{"formula": "trigonal mercury zinc selenide Hg2ZnSe3(11-20) surface", "sg": "P3m1, #156", "case": "thickness t = 4.2 Å", "xc": "DFT (r2SCAN)", "average distance from each atom to its closest neighbor [Å]": 2.487, "film thickness measured between the outermost atomic centers [Å]": 2.743, "minimum interatomic distance [Å]": 2.372}
{"formula": "rhombohedral Zn7S4Se3", "sg": "R3, #146", "case": "As atom occupying a Se lattice site, 1/6 substitution", "xc": "AM05", "remark": "doubtful: it includes the strain energy of another functional's geometry", "ΔE_sub [eV]": 2.25}
{"formula": "orthorhombic hafnium ruthenium silicide HfRuSi(100) surface", "sg": "Pnma, #62", "case": "thickness t = 12.7 Å", "xc": "DFT (PBEsol)", "workfunction [eV]": 4.78}
{"formula": "trigonal Ba-La-Au-Zn compound BaLaAu2Zn2", "sg": "P-3m1, #164", "case": "Ga atom occupying a Zn lattice site, 12.5% Ga-doped", "xc": "DFT (r2SCAN)", "density of states within about 0.4 eV of the Fermi energy [states/eV per atom]": 0.693}
{"formula": "tetragonal vanadium nickel silicide VNi2Si3", "sg": "P-4m2, #115", "case": "Nb atom occupying a vanadium lattice site, 1/4 substitution", "xc": "DFT (PBEsol)", "ΔE_sub [eV]": 0.04}
{"formula": "Ru2RhCo3Al6", "sg": "P1", "xc": "r2SCAN+rVV10", "remark": "doubtful: a missing or small moment may come from starting with too little spin, or none", "density of states within about 0.4 eV of the Fermi energy [states/eV per atom]": 0.328}
{"formula": "cubic lithium strontium iron oxide LiSr4Fe3O12", "sg": "Im-3m, #229", "xc": "DFT (LDA)", "density of states within about 0.4 eV of the Fermi energy [states/eV per atom]": 0.415, "largest local magnetic moment (spin contribution) [μB]": 2.346}
{"formula": "Mg2NiSi", "sg": "P63/mmc", "case": "(10-10) surface, 7.1 Å film", "xc": "hybrid DFT (HSE06)", "remark": "doubtful: it includes the strain energy of another functional's geometry", "γ_surf [J/m2]": 1.42}
{"formula": "TlCdCrCl6", "sg": "P312", "xc": "optB88-vdW", "largest local magnetic moment (spin contribution) [μB]": 2.793}
{"formula": "Sb3AsSe6", "sg": "P21/m", "case": "Te substituting for As, 1 in 4", "xc": "r2SCAN+D3(BJ)", "a-axis lattice constant [Å]": 11.85, "b-axis lattice constant [Å]": 3.981, "unit-cell edge length c [Å]": 12.47, "average of the 3 shortest interatomic distances from the doping site [Å]": 2.684, "per-atom volume change ΔV/V0 [%]": 1.522}
{"formula": "tetragonal yttrium manganese selenide Y2MnSe4", "sg": "I4_1/amd, #141", "case": "I atom occupying a Se lattice site, 1/16 substitution", "xc": "PBEsol+DMFT", "largest local d moment surviving at long times in the paramagnet [μB]": 4.835, "maximum instantaneous local moment of a d shell [μB]": 4.852}
{"formula": "orthorhombic CaZrO3", "sg": "Pnma, #62", "xc": "HISS", "theoretical maximum gap around the Fermi energy [eV]": 6.603, "theoretical energy separation between the highest filled and lowest empty states [eV]": 6.603}
{"formula": "hexagonal Na3Ca3Sb2Bi", "sg": "P-62m, #189", "xc": "PET-OMAD-S+D3(BJ) (machine-learned potential)", "formation enthalpy [eV/atom]": -0.81}
{"formula": "LaAuGe", "sg": "P-6m2", "case": "Zn substituting for Ge, 1 in 12", "xc": "DFT (PBEsol)", "ΔE_sub [eV]": 0.69}
{"formula": "monoclinic ordered Cd0.2Hg0.2Zn0.6Se", "sg": "Cm, #8", "xc": "r2SCAN50", "remark": "doubtful", "589 nm extinction coefficient": 0.000}
{"formula": "tetragonal Ta-Ru-Co compound TaRuCo2", "sg": "I4/mmm, #139", "xc": "DFT (r2SCAN)", "elastic-constant Debye temperature TD [K]": 468.9}
{"formula": "cubic radium strontium platinum oxide Ra2SrPtO6(110) surface", "sg": "Fm-3m, #225", "case": "thickness t = 12.1 Å", "xc": "DFT (PBEsol)", "workfunction [eV]": 4.35}
{"formula": "trigonal B6P2AsSb3", "sg": "P3m1, #156", "case": "neutral interstitial Sb, relative to the pure elements, supercell of 48 atoms", "xc": "PET-OMat-S (machine-learned potential)", "formation enthalpy [eV]": 6.71}
{"formula": "tetragonal copper indium manganese selenide Cu2InMnSe4", "sg": "I-42m, #121", "xc": "DFT (PBEsol)", "a-axis lattice constant [Å]": 5.659, "unit-cell edge length c [Å]": 11.23}
{"formula": "theta-Al2O3", "sg": "C2/m", "case": "Nb substituting for Al (6-fold site), 1 in 12", "xc": "DFT (r2SCAN)", "remark": "doubtful: differences from other cells or methods may come from unequal k-meshes, smearings or other settings", "largest local magnetic moment (spin contribution) [μB]": 1.114}
{"formula": "low-pressure Mg3BN3", "case": "Ti atom occupying a Mg lattice site (3-fold site), 1/24 substitution", "xc": "DFT (r2SCAN)", "remark": "doubtful: the run may have ended in a false, metastable or unconverged electronic or spin state", "ΔE_sub [eV]": 0.56}
{"formula": "hexagonal magnesium iridium palladium germanide Mg4IrPdGe2", "sg": "P-6m2, #187", "xc": "hybrid DFT (HSE06)", "K0 [GPa]": 98}
{"formula": "monoclinic tantalum cobalt telluride TaCoTe2", "sg": "P2_1/c, #14", "case": "2D sheet, 1L", "xc": "PET-OMat-S (machine-learned potential)", "remark": "doubtful: it includes the strain energy of another functional's geometry", "formation enthalpy [eV/atom]": -0.32}
{"formula": "tetragonal Fe-Zn compound Fe8Zn(110) surface", "sg": "I4/mmm, #139", "case": "thickness t = 11.9 Å", "xc": "hybrid DFT (HSE06)", "theoretical Eg [eV]": 0.00}